Formula  Space group  Theory  Bulk modulus [GPa]
KCaAsO4  R-3, rhombohedral  r2SCAN+rVV10  57
AgCoPO4  P-1, triclinic  r2SCAN+U  92
kesterite-type Cu2ZnGeTe4  -  r2SCAN+rVV10  57
TiV2O4  P-1, triclinic  r2SCAN+U  166